Calculated properties

Task: estimate the LDA result for ordered Cd0.5Hg0.5S(11-20) surface (P3m1) (4.2 Å thick film) (remark: doubtful: it includes the strain energy of another functional's geometry).
Answer: surface energy γ 0.39 J m⁻²

Q: What does PBEsol give for Rb2Pd3Se4(010) surface (Fddd) (8.3 Å thick film)?
A: The surface energy γ is 0.78 J m⁻².

Q: What does PBE give for PbSiC2(11-20) surface (P3m1) (3.4 Å thick film)?
A: The surface energy γ is 0.81 J m⁻².

Task: estimate the PET-MAD-S 1.6 (machine-learned potential) result for Ta3GeSi5(001) surface (C2) (6.6 Å thick film).
Answer: surface energy γ 2.34 J m⁻²

Q: What does PET-OMat-S (machine-learned potential) give for fluorite-type nickel disilicide(110) surface (15.2 Å thick film)?
A: The surface energy γ is 1.09 J m⁻².

Q: What does SevenNet-0+D3(BJ) (machine-learned potential) give for the (11-20) surface of CdZnTe2 (P3m1) (6.6 Å film)?
A: The surface energy γ is 0.34 J m⁻².

Task: estimate the PBE result for the (11-20) surface of Ga3PAs2 (P3m1) (5.9 Å film).
Answer: surface energy γ 0.64 J m⁻²

Task: estimate the r²SCAN result for the (100) surface of LaCuSbO (P4/nmm) (8.2 Å film) (remark: doubtful: it includes the strain energy of another functional's geometry).
Answer: surface energy γ 0.75 J m⁻²

Task: estimate the PET-MAD-S 1.6 (machine-learned potential) result for the (110) surface of calcium metavanadate (CaV2O6) (C2/m) (6.9 Å thick film).
Answer: surface energy γ 0.51 J m⁻²

Q: What does PET-MAD-S 1.6 (machine-learned potential) give for AgCuAu2Sn2(100) surface (Immm) (6.1 Å thick film)?
A: The surface energy γ is 0.80 J m⁻².

Task: estimate the PBE result for the (0001) surface of SnO2 (P3221) (8.3 Å film) (remark: doubtful: it includes the strain energy of another functional's geometry).
Answer: surface energy γ 0.58 J m⁻²

Q: What does SevenNet-l3i5+D3(BJ) (machine-learned potential) give for the (010) surface of monoclinic HfO2 (P21/c) (5.2 Å film) (remark: doubtful: the cell's symmetry or starting geometry may have kept it from a lower structure)?
A: The surface energy γ is 2.59 J m⁻².

Q: What does PBEsol give for the (010) surface of NiSi (Pmmn) (11.4 Å film)?
A: The surface energy γ is 1.93 J m⁻².

Task: estimate the PW91 result for the (11-20) surface of GaAlNAs (P3m1) (7.2 Å film) (remark: doubtful: it includes the strain energy of another functional's geometry).
Answer: surface energy γ 0.16 J m⁻²

In the lab, Au (fcc, Fm-3m) shows a mean surface energy of 1.4 J/m² (solid surface tension).
Q: What does EAM (force field) give for face-centered cubic gold(111) surface (11.7 Å thick film)?
A: The surface energy γ is 1.20 J m⁻².

Task: estimate the PBEsol result for the (010) surface of ZrMoP2 (Imm2) (3.4 Å film).
Answer: surface energy γ 2.17 J m⁻²

Q: What does PET-MAD-S 1.6 (machine-learned potential) give for orthorhombic palladium diselenide(100) surface (6.3 Å thick film)?
A: The surface energy γ is 0.23 J m⁻².

Task: estimate the PBE result for NiAgAl2(010) surface (C2/m) (8.5 Å thick film).
Answer: surface energy γ 1.25 J m⁻²

Q: What does SCAN give for cubic dipotassium hexabromoplatinate(111) surface (Fm-3m) (18.3 Å thick film) (remark: doubtful: it includes the strain energy of another functional's geometry)?
A: The surface energy γ is 0.08 J m⁻².

Task: estimate the PBEsol result for the (100) surface of TiTaSi2 (Immm) (7.1 Å film) (remark: doubtful: it includes the strain energy of another functional's geometry).
Answer: surface energy γ 2.30 J m⁻²

Task: estimate the LDA result for the (010) surface of In2AlAsSb2 (Imm2) (13.2 Å film).
Answer: surface energy γ 0.54 J m⁻²

Q: What does PBEsol give for TiGeO4(001) surface (P-421m) (17.6 Å thick film)?
A: The surface energy γ is 1.98 J m⁻².

Task: estimate the PBEsol result for ordered CoGe0.5Si0.5(100) surface (P21) (13.4 Å thick film).
Answer: surface energy γ 1.77 J m⁻²

Q: What does LDA give for the (10-10) surface of cobalt monoselenide (CoSe) (P63/mmc) (12.3 Å thick film) (remark: doubtful: it includes the strain energy of another functional's geometry)?
A: The surface energy γ is 0.78 J m⁻².